{"compound": "Tl2Co(SO4)2·6H2O", "space_group": "P21/c", "method": "r²SCAN+U", "splitting between the top valence band and the next same-spin band [eV]": 0.00, "depth of the opposite-spin valence-band top below the VBM [eV]": 0.28}
{"compound": "Pd5AuZn6", "space_group": "Cmmm", "method": "r2SCAN", "n(Pd 4d) per atom summed over filled states": 9.6, "barycentre of the filled part of the Pd 4d band referenced to the Fermi energy [eV]": -3.38, "n(Au 5d) per atom summed over filled states": 9.8, "barycentre of the filled part of the Au 5d band referenced to the Fermi energy [eV]": -5.41, "n(Zn 3d) per atom summed over filled states": 10, "barycentre of the filled part of the Zn 3d band referenced to the Fermi energy [eV]": -7.64}
{"compound": "monoclinic AmZr2F12", "space_group": "C2/m", "method": "r2SCAN", "energy above the convex hull [meV atom⁻¹]": 12, "energy of cohesion [eV atom⁻¹]": 5.47, "ρ [g/cm^3]": 5.52, "DFT+SOC formation energy [eV atom⁻¹]": -3.886}
{"compound": "cubic Ba2ZrIrO6", "space_group": "Fm-3m", "method": "r2SCAN", "average spin moment per Ir atom including induced moments [μ_B]": 0.99}
{"compound": "NbFePt6", "space_group": "P4/mmm", "method": "r2SCAN", "total DOS at the Fermi energy calculated with SOC [per eV per atom]": 0.47, "atomization energy per atom with SOC [eV atom⁻¹]": 5.72}
{"compound": "CsBiZnF6", "space_group": "P-31c", "method": "r2SCAN", "energy above the convex hull [meV atom⁻¹]": 67, "energy of cohesion [eV atom⁻¹]": 3.73, "ρ [g/cm^3]": 4.61, "DFT+SOC formation energy [eV atom⁻¹]": -2.589}
{"compound": "monoclinic La3Zn4Sn2", "space_group": "C2/m", "method": "r2SCAN", "stiffness matrix element C44 [GPa]": 41.6, "stiffness matrix element C55 [GPa]": 28.4, "stiffness matrix element C66 [GPa]": 53.3, "stiffness matrix element C15 [GPa]": -15.9, "stiffness matrix element C25 [GPa]": 5.3, "stiffness matrix element C35 [GPa]": -12.2}
{"compound": "hexagonal TiMoGaC", "space_group": "P63mc", "method": "r2SCAN", "mean Bader basin volume V_Bader of Ti [Å³]": 9.5, "mean Bader basin volume V_Bader of Mo [Å³]": 14.0, "mean Bader basin volume V_Bader of Ga [Å³]": 18.8, "mean Bader basin volume V_Bader of C [Å³]": 10.8}
{"compound": "Cs2TcI5Cl", "space_group": "I4mm", "method": "r²SCAN+rVV10", "magnitude of the Tc spin magnetic moment with spin-orbit coupling [μ_B]": 2.09}
{"compound": "rhombohedral Fr2VI6", "space_group": "R-3m", "method": "r²SCAN+U+rVV10", "average interband dielectric loss factor ε″ over the 800–2500 nm band": 1.0}
{"compound": "SrCaPd2Zn", "space_group": "Imm2", "method": "r2SCAN", "mean Bader basin volume V_Bader of Sr [Å³]": 19.6, "mean Bader basin volume V_Bader of Ca [Å³]": 15.3, "mean Bader basin volume V_Bader of Pd [Å³]": 28.4, "mean Bader basin volume V_Bader of Zn [Å³]": 21.5}
{"compound": "La5CoRe3O16", "space_group": "P-1", "method": "r²SCAN+U", "energy above the convex hull [meV atom⁻¹]": 12, "ρ [g/cm^3]": 8.05, "DFT+SOC formation energy [eV atom⁻¹]": -2.865}
{"compound": "monoclinic RbInAs", "space_group": "C2/m", "method": "r²SCAN+rVV10", "NN In–As separation [Å]": 2.73, "NN Rb–As separation [Å]": 3.38}
{"compound": "monoclinic Ti4Cu2Ga5", "space_group": "P2/m", "method": "r2SCAN", "bulk resistivity times mean free path along the axis where the product is largest [×10⁻¹⁶ Ω m²]": 36.4}
{"compound": "BaCa4Mg5", "space_group": "P4/mmm", "method": "r2SCAN", "wavelength of the reflectance dip [nm]": 390, "reflectance at the dip minimum [%]": 53}
{"compound": "triclinic CaZn2Ti8O19", "space_group": "P1", "method": "r2SCAN", "hole effective mass mh* at 8° from the b* axis [m_0]": 11, "effective mass of holes at an angle of 8° to [101] [m_0]": 15, "effective mass of holes at an angle of 2° to [10−1] [m_0]": 40}